Computed values

Task: estimate the r2SCAN result for vanadium at the Σ9 (114)[1-10] symmetric tilt grain boundary in bcc molybdenum (Mo substitutional site, 2.6 Å off the boundary plane, 1 solute/0.84 nm²) (remark: this method missed its lab check).
Answer: energy change on moving the solute from a substitutional site in bulk Mo to the segregation site 0.10 eV